Relaxed structures from a DFT study of F at the Σ7 (321)[-111] symmetric tilt grain boundary in fcc Cu

They can include metastable forms and reference structures, such as a clean host or a free molecule. Learned potentials proposed many of the starting structures, and made any amorphous part.

A periodic cell (199 Cu and 1 F atoms), relaxed in r2SCAN with the first 32 atoms held:
200
Lattice="8.2576 -3.8621 0 8.2576 7.7243 0 0 0 24.3917" pbc="T T T"
Cu 5.228 -0.902 0.662
Cu 3.164 2.96 0.662
Cu 9.357 2.96 0.662
Cu 7.293 6.822 0.662
Cu 3.298 0.558 1.048
Cu 9.491 0.558 1.048
Cu 7.427 4.42 1.048
Cu 13.62 4.42 1.048
Cu 9.492 -2.159 1.667
Cu 7.427 1.703 1.667
Cu 13.621 1.704 1.667
Cu 11.556 5.566 1.667
Cu 7.43 -0.774 1.836
Cu 5.365 3.088 1.836
Cu 11.559 3.088 1.836
Cu 9.494 6.95 1.836
Cu 4.968 -0.919 22.712
Cu 11.162 -0.919 22.712
Cu 9.097 2.943 22.712
Cu 15.29 2.943 22.712
Cu 6.919 -2.384 23.582
Cu 4.854 1.478 23.582
Cu 11.048 1.478 23.582
Cu 8.983 5.34 23.582
Cu 0.879 0.191 23.867
Cu 7.073 0.191 23.867
Cu 5.008 4.053 23.867
Cu 11.202 4.053 23.867
Cu 2.865 -1.233 23.986
Cu 9.059 -1.233 23.986
Cu 6.994 2.629 23.986
Cu 13.188 2.629 23.986
Cu 7.428 -3.178 2.501
Cu 5.365 0.683 2.501
Cu 11.555 0.684 2.498
Cu 9.493 4.543 2.507
Cu 5.38 -1.778 3.009
Cu 3.316 2.083 3.007
Cu 9.508 2.082 3.011
Cu 7.446 5.947 3.007
Cu 3.279 -0.412 3.416
Cu 9.472 -0.411 3.417
Cu 7.41 3.45 3.418
Cu 13.6 3.452 3.416
Cu 5.356 4.783 3.946
Cu 1.227 0.924 3.952
Cu 7.423 0.922 3.955
Cu 11.548 4.784 3.953
Cu 7.428 -1.526 4.384
Cu 5.366 2.334 4.378
Cu 11.554 2.333 4.38
Cu 9.492 6.196 4.383
Cu 5.348 -0.139 4.894
Cu 11.537 -0.139 4.885
Cu 9.472 3.716 4.905
Cu 15.666 3.726 4.891
Cu 3.289 1.232 5.366
Cu 9.479 1.231 5.383
Cu 7.413 5.096 5.366
Cu 13.607 5.1 5.372
Cu 3.279 -1.251 5.821
Cu 9.473 -1.246 5.822
Cu 7.41 2.608 5.824
Cu 13.599 2.613 5.811
Cu 1.217 0.12 6.322
Cu 7.416 0.117 6.333
Cu 5.344 3.978 6.309
Cu 11.532 3.973 6.324
Cu 7.404 -2.345 6.81
Cu 5.342 1.511 6.804
Cu 11.53 1.509 6.801
Cu 9.461 5.37 6.805
Cu 5.344 -0.949 7.272
Cu 3.275 2.903 7.253
Cu 9.466 2.89 7.299
Cu 7.402 6.771 7.259
Cu 7.398 4.26 7.748
Cu 13.59 4.266 7.744
Cu 3.274 0.41 7.756
Cu 9.474 0.393 7.794
Cu 9.459 -2.075 8.2
Cu 7.394 1.77 8.211
Cu 13.587 1.775 8.178
Cu 11.521 5.641 8.185
Cu 7.413 -0.709 8.745
Cu 5.332 3.149 8.703
Cu 11.518 3.133 8.742
Cu 9.469 7.013 8.715
Cu 7.375 -3.146 9.239
Cu 11.504 0.704 9.234
Cu 9.434 4.556 9.236
Cu 5.294 0.723 9.256
Cu 5.341 -1.749 9.598
Cu 3.264 2.135 9.602
Cu 7.415 5.969 9.583
Cu 9.437 2.055 9.653
Cu 3.252 -0.465 10.125
Cu 7.371 3.382 10.127
Cu 13.615 3.391 10.092
Cu 9.44 -0.464 10.234
Cu 1.177 0.946 10.519
Cu 7.356 0.923 10.548
Cu 5.302 4.791 10.512
Cu 11.501 4.824 10.51
Cu 7.467 -1.456 11.417
Cu 5.446 2.4 11.414
Cu 11.808 2.48 11.4
Cu 9.556 6.288 11.4
Cu 5.237 -0.192 11.679
Cu 11.491 -0.168 11.701
Cu 15.611 3.703 11.679
Cu 9.379 3.824 11.651
Cu 3.279 1.268 11.782
F 9.876 1.766 11.835
Cu 7.378 5.133 11.775
Cu 13.594 5.084 11.78
Cu 9.209 -2.918 12.861
Cu 7.059 0.888 12.87
Cu 13.342 0.913 12.879
Cu 11.292 4.771 12.866
Cu 9.137 -0.457 13.069
Cu 2.905 -0.543 13.233
Cu 7.052 3.31 13.228
Cu 13.25 3.321 13.292
Cu 9.103 2.061 13.765
Cu 4.978 -1.707 13.865
Cu 2.886 2.188 13.861
Cu 7.051 6.007 13.878
Cu 7.03 -3.106 14.059
Cu 4.925 0.76 14.076
Cu 9.101 4.594 14.06
Cu 11.216 0.727 14.176
Cu 7.061 -0.691 14.668
Cu 4.99 3.164 14.702
Cu 11.164 3.16 14.691
Cu 9.103 7.045 14.681
Cu 9.08 -2.057 15.176
Cu 7.032 1.774 15.181
Cu 13.227 1.785 15.229
Cu 11.142 5.642 15.198
Cu 2.909 0.417 15.612
Cu 9.128 0.401 15.576
Cu 7.048 4.268 15.619
Cu 13.236 4.279 15.633
Cu 4.975 -0.919 16.141
Cu 9.103 2.916 16.08
Cu 11.17 -0.937 16.169
Cu 15.295 2.943 16.151
Cu 7.03 -2.327 16.569
Cu 4.972 1.526 16.579
Cu 11.159 1.53 16.601
Cu 9.087 5.388 16.566
Cu 0.847 0.148 17.073
Cu 7.049 0.141 17.069
Cu 4.979 4 17.096
Cu 11.162 4.001 17.083
Cu 2.904 -1.233 17.558
Cu 9.098 -1.228 17.559
Cu 7.04 2.627 17.553
Cu 13.227 2.635 17.579
Cu 2.91 1.247 18.017
Cu 9.101 1.252 17.997
Cu 7.036 5.115 18.012
Cu 13.228 5.118 18.013
Cu 4.97 -0.114 18.509
Cu 11.16 -0.114 18.522
Cu 9.095 3.741 18.484
Cu 15.29 3.754 18.512
Cu 7.039 -1.503 18.993
Cu 4.977 2.355 18.999
Cu 11.166 2.358 19.003
Cu 9.103 6.219 18.988
Cu 9.099 -2.899 19.457
Cu 7.035 0.962 19.453
Cu 13.227 0.962 19.466
Cu 11.159 4.823 19.458
Cu 9.094 -0.393 19.949
Cu 7.031 3.468 19.944
Cu 2.901 -0.396 19.951
Cu 13.222 3.472 19.956
Cu 4.972 -1.766 20.383
Cu 2.909 2.093 20.385
Cu 9.101 2.095 20.376
Cu 7.038 5.958 20.381
Cu 7.027 -3.136 20.908
Cu 4.963 0.724 20.909
Cu 11.154 0.725 20.912
Cu 9.09 4.582 20.896
Cu 7.051 -0.701 21.444
Cu 4.987 3.159 21.447
Cu 11.178 3.159 21.448
Cu 9.114 7.02 21.442
Cu 9.08 -2.096 21.793
Cu 7.018 1.768 21.79
Cu 13.21 1.766 21.796
Cu 11.142 5.627 21.794
Cu 2.902 0.498 22.326
Cu 9.095 0.5 22.327
Cu 7.033 4.361 22.324
Cu 13.224 4.363 22.329

A periodic cell (200 Cu and 1 F atoms), relaxed in r2SCAN with the first 32 atoms held:
201
Lattice="8.2576 -3.8621 0 8.2576 7.7243 0 0 0 24.3917" pbc="T T T"
Cu 5.228 -0.902 0.662
Cu 3.164 2.96 0.662
Cu 9.357 2.96 0.662
Cu 7.293 6.822 0.662
Cu 3.298 0.558 1.048
Cu 9.491 0.558 1.048
Cu 7.427 4.42 1.048
Cu 13.62 4.42 1.048
Cu 9.492 -2.159 1.667
Cu 7.427 1.703 1.667
Cu 13.621 1.704 1.667
Cu 11.556 5.566 1.667
Cu 7.43 -0.774 1.836
Cu 5.365 3.088 1.836
Cu 11.559 3.088 1.836
Cu 9.494 6.95 1.836
Cu 4.968 -0.919 22.712
Cu 11.162 -0.919 22.712
Cu 9.097 2.943 22.712
Cu 15.29 2.943 22.712
Cu 6.919 -2.384 23.582
Cu 4.854 1.478 23.582
Cu 11.048 1.478 23.582
Cu 8.983 5.34 23.582
Cu 0.879 0.191 23.867
Cu 7.073 0.191 23.867
Cu 5.008 4.053 23.867
Cu 11.202 4.053 23.867
Cu 2.865 -1.233 23.986
Cu 9.059 -1.233 23.986
Cu 6.994 2.629 23.986
Cu 13.188 2.629 23.986
Cu 7.427 -3.178 2.489
Cu 5.362 0.686 2.489
Cu 11.556 0.683 2.491
Cu 9.49 4.548 2.485
Cu 5.378 -1.777 2.996
Cu 3.315 2.083 3.004
Cu 9.509 2.086 2.995
Cu 7.441 5.945 2.999
Cu 3.279 -0.408 3.408
Cu 9.473 -0.409 3.406
Cu 7.405 3.45 3.405
Cu 13.599 3.451 3.403
Cu 1.227 0.922 3.942
Cu 7.42 0.925 3.936
Cu 5.352 4.778 3.941
Cu 11.544 4.782 3.935
Cu 7.426 -1.527 4.36
Cu 5.362 2.332 4.373
Cu 11.556 2.333 4.363
Cu 9.489 6.195 4.361
Cu 5.34 -0.135 4.87
Cu 11.537 -0.141 4.881
Cu 9.468 3.722 4.87
Cu 15.663 3.722 4.87
Cu 9.482 1.241 5.347
Cu 13.603 5.095 5.342
Cu 3.286 1.233 5.367
Cu 7.409 5.09 5.352
Cu 3.273 -1.253 5.797
Cu 9.473 -1.247 5.795
Cu 7.406 2.614 5.806
Cu 13.6 2.607 5.794
Cu 1.215 0.11 6.294
Cu 7.407 0.129 6.276
Cu 5.343 3.975 6.308
Cu 11.531 3.976 6.288
Cu 7.402 -2.352 6.765
Cu 5.335 1.512 6.801
Cu 11.534 1.514 6.78
Cu 9.456 5.365 6.771
Cu 5.323 -0.958 7.224
Cu 9.465 2.909 7.244
Cu 7.399 6.749 7.232
Cu 3.277 2.908 7.257
Cu 9.471 0.414 7.711
Cu 7.394 4.266 7.742
Cu 13.58 4.256 7.707
Cu 3.277 0.392 7.752
Cu 9.47 -2.093 8.149
Cu 7.396 1.787 8.181
Cu 13.589 1.775 8.175
Cu 11.491 5.627 8.159
Cu 7.364 -0.668 8.6
Cu 5.337 3.147 8.713
Cu 11.523 3.15 8.681
Cu 9.461 6.997 8.675
Cu 7.342 -3.207 9.135
Cu 11.533 0.739 9.23
Cu 9.403 4.573 9.217
Cu 5.306 0.704 9.257
Cu 5.282 -1.776 9.524
Cu 3.282 2.103 9.583
Cu 9.474 2.123 9.593
Cu 7.407 5.987 9.608
Cu 9.568 -0.383 10.034
Cu 3.255 -0.518 10.147
Cu 7.381 3.397 10.121
Cu 13.57 3.382 10.099
Cu 1.218 0.825 10.502
Cu 7.366 0.999 10.53
Cu 5.317 4.803 10.52
Cu 11.419 4.762 10.493
F 7.952 -1.505 10.66
Cu 5.448 2.418 11.472
Cu 11.664 2.422 11.466
Cu 9.551 6.268 11.501
Cu 11.494 -0.155 11.694
Cu 5.262 -0.137 11.684
Cu 9.397 3.691 11.686
Cu 13.437 5.111 11.715
Cu 3.262 1.264 11.768
Cu 9.501 1.26 11.787
Cu 15.52 3.671 11.769
Cu 7.409 5.106 11.783
Cu 7.183 -1.522 12.513
Cu 1.01 0.863 12.917
Cu 7.188 0.947 12.902
Cu 11.277 4.734 12.876
Cu 5.127 4.765 12.874
Cu 2.996 -0.568 13.242
Cu 7.099 3.331 13.285
Cu 13.302 3.327 13.272
Cu 9.237 -0.478 13.365
Cu 5.056 -1.758 13.88
Cu 2.985 2.135 13.88
Cu 9.162 2.14 13.896
Cu 7.092 5.971 13.904
Cu 5.024 0.738 14.094
Cu 11.242 0.768 14.097
Cu 9.142 4.602 14.096
Cu 7.1 -3.198 14.241
Cu 5.034 3.164 14.711
Cu 11.225 3.168 14.724
Cu 9.17 6.997 14.734
Cu 7.1 -0.678 14.783
Cu 9.142 -2.09 15.24
Cu 7.068 1.784 15.248
Cu 13.267 1.775 15.231
Cu 11.21 5.628 15.217
Cu 2.969 0.396 15.632
Cu 9.164 0.425 15.691
Cu 7.095 4.257 15.664
Cu 13.279 4.255 15.675
Cu 5.013 -0.94 16.173
Cu 11.213 -0.927 16.162
Cu 9.15 2.933 16.178
Cu 15.339 2.911 16.199
Cu 7.068 -2.342 16.645
Cu 5.003 1.517 16.598
Cu 11.207 1.528 16.609
Cu 9.14 5.376 16.61
Cu 0.887 0.132 17.107
Cu 7.075 0.139 17.13
Cu 5.016 3.993 17.107
Cu 11.207 3.997 17.116
Cu 2.94 -1.238 17.586
Cu 9.135 -1.235 17.594
Cu 7.071 2.624 17.604
Cu 13.262 2.618 17.604
Cu 2.941 1.249 18.024
Cu 7.07 5.103 18.046
Cu 13.26 5.109 18.048
Cu 9.137 1.255 18.051
Cu 4.994 -0.117 18.534
Cu 11.191 -0.116 18.53
Cu 9.127 3.747 18.541
Cu 15.32 3.741 18.548
Cu 7.065 -1.508 19.032
Cu 5.001 2.35 19.013
Cu 11.195 2.354 19.023
Cu 9.13 6.216 19.017
Cu 9.122 -2.905 19.475
Cu 7.056 0.956 19.488
Cu 13.249 0.951 19.482
Cu 11.185 4.821 19.482
Cu 2.921 -0.394 19.965
Cu 9.116 -0.396 19.97
Cu 7.05 3.464 19.977
Cu 13.244 3.466 19.977
Cu 4.989 -1.769 20.4
Cu 2.928 2.092 20.391
Cu 9.12 2.094 20.402
Cu 7.055 5.951 20.4
Cu 7.04 -3.137 20.928
Cu 4.974 0.724 20.922
Cu 11.168 0.724 20.922
Cu 9.104 4.588 20.924
Cu 7.062 -0.705 21.467
Cu 4.996 3.155 21.46
Cu 11.191 3.158 21.462
Cu 9.126 7.021 21.459
Cu 9.093 -2.097 21.8
Cu 7.024 1.763 21.806
Cu 13.218 1.763 21.803
Cu 11.153 5.628 21.802
Cu 2.909 0.501 22.336
Cu 9.102 0.501 22.337
Cu 7.036 4.364 22.341
Cu 13.229 4.365 22.342

A periodic cell (200 Cu and 1 F atoms), relaxed in r2SCAN with the first 32 atoms held:
201
Lattice="8.2576 -3.8621 0 8.2576 7.7243 0 0 0 24.3917" pbc="T T T"
Cu 5.228 -0.902 0.662
Cu 3.164 2.96 0.662
Cu 9.357 2.96 0.662
Cu 7.293 6.822 0.662
Cu 3.298 0.558 1.048
Cu 9.491 0.558 1.048
Cu 7.427 4.42 1.048
Cu 13.62 4.42 1.048
Cu 9.492 -2.159 1.667
Cu 7.427 1.703 1.667
Cu 13.621 1.704 1.667
Cu 11.556 5.566 1.667
Cu 7.43 -0.774 1.836
Cu 5.365 3.088 1.836
Cu 11.559 3.088 1.836
Cu 9.494 6.95 1.836
Cu 4.968 -0.919 22.712
Cu 11.162 -0.919 22.712
Cu 9.097 2.943 22.712
Cu 15.29 2.943 22.712
Cu 6.919 -2.384 23.582
Cu 4.854 1.478 23.582
Cu 11.048 1.478 23.582
Cu 8.983 5.34 23.582
Cu 0.879 0.191 23.867
Cu 7.073 0.191 23.867
Cu 5.008 4.053 23.867
Cu 11.202 4.053 23.867
Cu 2.865 -1.233 23.986
Cu 9.059 -1.233 23.986
Cu 6.994 2.629 23.986
Cu 13.188 2.629 23.986
Cu 7.423 -3.177 2.491
Cu 5.357 0.687 2.488
Cu 11.552 0.686 2.488
Cu 9.486 4.551 2.487
Cu 5.374 -1.775 2.996
Cu 3.307 2.084 2.998
Cu 9.5 2.087 2.996
Cu 7.437 5.949 3.005
Cu 3.268 -0.409 3.403
Cu 9.461 -0.41 3.404
Cu 7.397 3.457 3.408
Cu 13.593 3.455 3.41
Cu 1.212 0.919 3.941
Cu 7.405 0.924 3.938
Cu 5.344 4.789 3.947
Cu 11.538 4.789 3.936
Cu 7.413 -1.525 4.367
Cu 5.347 2.34 4.367
Cu 11.543 2.34 4.357
Cu 9.479 6.199 4.374
Cu 5.325 -0.133 4.869
Cu 11.52 -0.138 4.867
Cu 9.454 3.731 4.867
Cu 15.65 3.728 4.883
Cu 9.455 1.237 5.341
Cu 3.264 1.234 5.35
Cu 7.396 5.103 5.367
Cu 13.592 5.108 5.351
Cu 9.449 -1.252 5.794
Cu 3.259 -1.242 5.796
Cu 7.381 2.619 5.797
Cu 13.581 2.621 5.806
Cu 1.193 0.118 6.309
Cu 7.381 0.121 6.294
Cu 5.322 3.984 6.308
Cu 11.515 3.993 6.282
Cu 7.379 -2.342 6.792
Cu 5.305 1.514 6.779
Cu 11.5 1.515 6.754
Cu 9.44 5.378 6.795
Cu 5.314 -0.941 7.241
Cu 3.245 2.901 7.228
Cu 9.428 2.913 7.22
Cu 7.378 6.779 7.261
Cu 3.242 0.404 7.737
Cu 9.427 0.396 7.708
Cu 13.575 4.283 7.724
Cu 7.375 4.269 7.753
Cu 9.427 -2.082 8.177
Cu 7.346 1.778 8.164
Cu 13.554 1.786 8.172
Cu 11.491 5.657 8.163
Cu 11.488 3.181 8.623
Cu 7.37 -0.702 8.697
Cu 5.306 3.144 8.693
Cu 9.434 7.016 8.716
Cu 11.467 0.679 9.148
Cu 5.256 0.725 9.231
Cu 9.401 4.583 9.246
Cu 7.343 -3.125 9.252
Cu 9.392 2.097 9.524
Cu 5.307 -1.73 9.563
Cu 3.237 2.114 9.568
Cu 7.37 5.988 9.59
Cu 3.226 -0.473 10.118
Cu 9.416 -0.471 10.107
Cu 7.352 3.376 10.131
Cu 13.56 3.404 10.086
Cu 1.152 0.945 10.516
Cu 7.294 0.932 10.502
Cu 5.271 4.787 10.493
Cu 11.476 4.831 10.497
Cu 11.419 2.369 10.897
Cu 5.417 2.425 11.446
Cu 7.516 -1.432 11.467
Cu 9.564 6.29 11.479
Cu 11.414 -0.181 11.66
Cu 5.264 -0.147 11.682
Cu 3.269 1.26 11.748
Cu 9.351 1.274 11.737
Cu 9.389 3.733 11.674
Cu 15.595 3.719 11.698
Cu 13.594 5.146 11.732
Cu 7.378 5.13 11.761
F 11.921 2.297 12.831
Cu 7.177 0.845 12.875
Cu 1.019 0.893 12.87
Cu 5.21 4.614 12.896
Cu 11.315 4.844 12.871
Cu 7.169 3.264 13.218
Cu 3.018 -0.512 13.272
Cu 9.208 -0.543 13.251
Cu 13.494 3.469 13.383
Cu 5.078 -1.731 13.879
Cu 3.009 2.116 13.876
Cu 9.174 2.086 13.911
Cu 7.152 5.977 13.893
Cu 7.174 -3.095 14.132
Cu 5.052 0.731 14.113
Cu 9.183 4.579 14.088
Cu 11.217 0.645 14.248
Cu 7.131 -0.7 14.736
Cu 9.204 7.018 14.71
Cu 5.065 3.136 14.758
Cu 11.219 3.205 14.811
Cu 9.177 -2.09 15.227
Cu 7.089 1.756 15.23
Cu 11.233 5.644 15.228
Cu 13.323 1.761 15.271
Cu 7.129 4.244 15.634
Cu 2.998 0.398 15.654
Cu 9.175 0.387 15.683
Cu 13.317 4.278 15.697
Cu 11.237 -0.961 16.194
Cu 5.048 -0.937 16.175
Cu 9.162 2.915 16.184
Cu 15.373 2.93 16.167
Cu 7.107 -2.337 16.62
Cu 5.031 1.506 16.624
Cu 11.229 1.518 16.633
Cu 9.158 5.378 16.594
Cu 0.912 0.127 17.105
Cu 7.102 0.129 17.124
Cu 5.037 3.985 17.126
Cu 11.228 4.003 17.137
Cu 2.964 -1.241 17.593
Cu 9.159 -1.247 17.604
Cu 7.089 2.618 17.591
Cu 13.287 2.625 17.607
Cu 2.959 1.236 18.045
Cu 7.091 5.105 18.027
Cu 9.152 1.243 18.051
Cu 13.287 5.115 18.053
Cu 5.015 -0.122 18.542
Cu 11.207 -0.122 18.546
Cu 9.142 3.743 18.537
Cu 15.341 3.742 18.532
Cu 7.084 -1.512 19.028
Cu 5.016 2.348 19.026
Cu 11.211 2.351 19.031
Cu 9.147 6.21 19.014
Cu 9.136 -2.914 19.482
Cu 7.069 0.954 19.486
Cu 13.266 0.955 19.483
Cu 11.201 4.818 19.488
Cu 2.935 -0.4 19.975
Cu 9.127 -0.399 19.978
Cu 7.063 3.466 19.967
Cu 13.259 3.466 19.975
Cu 5.003 -1.77 20.404
Cu 2.937 2.089 20.4
Cu 9.131 2.092 20.4
Cu 7.069 5.953 20.392
Cu 7.049 -3.14 20.924
Cu 4.984 0.724 20.929
Cu 11.178 0.723 20.928
Cu 9.113 4.585 20.923
Cu 7.068 -0.705 21.466
Cu 5.004 3.157 21.462
Cu 11.197 3.156 21.466
Cu 9.132 7.016 21.462
Cu 9.095 -2.1 21.803
Cu 7.032 1.767 21.802
Cu 13.227 1.765 21.802
Cu 11.16 5.625 21.805
Cu 2.91 0.5 22.338
Cu 9.105 0.502 22.34
Cu 7.041 4.363 22.335
Cu 13.234 4.363 22.339

A periodic cell (199 Cu and 1 F atoms), relaxed in r2SCAN with the first 32 atoms held:
200
Lattice="8.2576 -3.8621 0 8.2576 7.7243 0 0 0 24.3917" pbc="T T T"
Cu 5.228 -0.902 0.662
Cu 3.164 2.96 0.662
Cu 9.357 2.96 0.662
Cu 7.293 6.822 0.662
Cu 3.298 0.558 1.048
Cu 9.491 0.558 1.048
Cu 7.427 4.42 1.048
Cu 13.62 4.42 1.048
Cu 9.492 -2.159 1.667
Cu 7.427 1.703 1.667
Cu 13.621 1.704 1.667
Cu 11.556 5.566 1.667
Cu 7.43 -0.774 1.836
Cu 5.365 3.088 1.836
Cu 11.559 3.088 1.836
Cu 9.494 6.95 1.836
Cu 4.968 -0.919 22.712
Cu 11.162 -0.919 22.712
Cu 9.097 2.943 22.712
Cu 15.29 2.943 22.712
Cu 6.919 -2.384 23.582
Cu 4.854 1.478 23.582
Cu 11.048 1.478 23.582
Cu 8.983 5.34 23.582
Cu 0.879 0.191 23.867
Cu 7.073 0.191 23.867
Cu 5.008 4.053 23.867
Cu 11.202 4.053 23.867
Cu 2.865 -1.233 23.986
Cu 9.059 -1.233 23.986
Cu 6.994 2.629 23.986
Cu 13.188 2.629 23.986
Cu 7.434 -3.186 2.498
Cu 5.37 0.677 2.5
Cu 11.564 0.676 2.5
Cu 9.5 4.537 2.504
Cu 5.39 -1.789 3.006
Cu 3.327 2.072 3.008
Cu 9.522 2.074 3.006
Cu 7.457 5.934 3.005
Cu 3.296 -0.425 3.418
Cu 9.489 -0.423 3.416
Cu 7.426 3.437 3.418
Cu 13.617 3.438 3.414
Cu 1.247 0.904 3.948
Cu 7.441 0.905 3.946
Cu 5.377 4.764 3.945
Cu 11.567 4.764 3.947
Cu 7.45 -1.547 4.373
Cu 5.388 2.314 4.382
Cu 11.581 2.315 4.378
Cu 9.516 6.175 4.38
Cu 5.371 -0.162 4.888
Cu 11.566 -0.163 4.889
Cu 9.503 3.696 4.9
Cu 15.695 3.699 4.883
Cu 3.317 1.205 5.371
Cu 9.512 1.215 5.365
Cu 7.448 5.07 5.365
Cu 13.636 5.068 5.363
Cu 3.312 -1.284 5.815
Cu 9.505 -1.278 5.811
Cu 7.447 2.586 5.816
Cu 13.638 2.584 5.809
Cu 1.255 0.08 6.312
Cu 7.447 0.088 6.308
Cu 5.386 3.947 6.315
Cu 11.576 3.943 6.32
Cu 7.438 -2.387 6.785
Cu 5.382 1.475 6.803
Cu 11.579 1.479 6.796
Cu 9.51 5.33 6.805
Cu 5.379 -0.998 7.258
Cu 3.319 2.865 7.262
Cu 9.519 2.863 7.301
Cu 7.451 6.73 7.256
Cu 9.522 0.375 7.736
Cu 3.325 0.353 7.757
Cu 7.454 4.227 7.75
Cu 13.639 4.218 7.752
Cu 9.508 -2.138 8.176
Cu 7.457 1.744 8.185
Cu 13.645 1.744 8.184
Cu 11.573 5.589 8.197
Cu 7.456 -0.745 8.683
Cu 5.396 3.103 8.712
Cu 11.579 3.095 8.727
Cu 9.527 6.95 8.707
Cu 7.431 -3.217 9.213
Cu 5.372 0.662 9.243
Cu 11.581 0.664 9.219
Cu 9.493 4.505 9.264
Cu 5.393 -1.811 9.595
Cu 3.344 2.046 9.596
Cu 7.467 5.928 9.598
Cu 9.545 2.019 9.698
Cu 9.547 -0.519 10.062
Cu 7.449 3.346 10.12
Cu 3.321 -0.536 10.151
Cu 13.627 3.329 10.16
Cu 1.263 0.866 10.512
Cu 7.452 0.915 10.512
Cu 11.564 4.729 10.529
Cu 5.39 4.758 10.51
Cu 7.483 -1.554 11.084
Cu 9.599 6.181 11.336
Cu 11.624 2.317 11.394
Cu 5.509 2.353 11.373
Cu 11.587 -0.215 11.617
Cu 5.341 -0.199 11.662
Cu 9.425 3.564 11.716
Cu 15.661 3.66 11.689
Cu 3.351 1.234 11.81
Cu 7.475 5.077 11.793
Cu 13.662 5.089 11.812
Cu 9.53 1.014 11.947
Cu 9.203 -2.854 12.873
F 8.382 -0.841 12.877
Cu 13.341 0.924 12.852
Cu 7.137 0.994 12.878
Cu 11.252 4.792 12.853
Cu 2.8 -0.534 13.223
Cu 13.157 3.31 13.239
Cu 6.99 3.343 13.277
Cu 4.901 -1.654 13.85
Cu 2.827 2.289 13.821
Cu 9.069 2.247 13.874
Cu 6.984 6.034 13.853
Cu 4.904 0.825 13.995
Cu 11.138 0.863 14.003
Cu 9.061 4.709 14.021
Cu 6.938 -3.107 14.079
Cu 6.96 -0.641 14.726
Cu 4.911 3.223 14.704
Cu 11.116 3.24 14.714
Cu 9.023 7.116 14.683
Cu 9.037 -2.018 15.219
Cu 6.971 1.815 15.214
Cu 13.168 1.822 15.211
Cu 11.084 5.701 15.202
Cu 2.868 0.486 15.568
Cu 9.08 0.474 15.595
Cu 7.001 4.312 15.621
Cu 13.18 4.321 15.617
Cu 4.912 -0.869 16.136
Cu 11.112 -0.866 16.125
Cu 15.241 2.973 16.148
Cu 9.052 2.987 16.158
Cu 6.979 -2.296 16.571
Cu 4.916 1.571 16.576
Cu 11.113 1.574 16.574
Cu 9.041 5.439 16.568
Cu 0.807 0.18 17.078
Cu 7.007 0.176 17.082
Cu 4.933 4.037 17.09
Cu 11.123 4.05 17.091
Cu 2.864 -1.183 17.554
Cu 9.062 -1.187 17.557
Cu 6.992 2.667 17.573
Cu 13.185 2.667 17.567
Cu 2.874 1.292 18
Cu 9.066 1.29 18.017
Cu 6.999 5.147 18.015
Cu 13.192 5.154 18.008
Cu 4.936 -0.081 18.509
Cu 11.129 -0.082 18.51
Cu 9.06 3.785 18.515
Cu 15.255 3.783 18.509
Cu 7.01 -1.479 18.995
Cu 4.943 2.382 19.001
Cu 11.135 2.385 18.997
Cu 9.073 6.25 18.992
Cu 9.071 -2.872 19.453
Cu 7.005 0.986 19.458
Cu 13.198 0.987 19.461
Cu 11.133 4.855 19.459
Cu 2.879 -0.367 19.947
Cu 9.071 -0.37 19.946
Cu 7.004 3.492 19.957
Cu 13.197 3.493 19.95
Cu 4.953 -1.747 20.382
Cu 2.887 2.114 20.381
Cu 9.08 2.116 20.384
Cu 7.017 5.979 20.382
Cu 7.009 -3.121 20.912
Cu 4.944 0.74 20.913
Cu 11.137 0.741 20.913
Cu 9.072 4.606 20.914
Cu 7.039 -0.688 21.441
Cu 4.973 3.175 21.445
Cu 11.166 3.177 21.441
Cu 9.103 7.04 21.439
Cu 9.07 -2.083 21.791
Cu 7.004 1.776 21.794
Cu 13.197 1.779 21.794
Cu 11.133 5.644 21.793
Cu 2.894 0.504 22.329
Cu 9.088 0.503 22.327
Cu 7.022 4.368 22.332
Cu 13.215 4.368 22.329
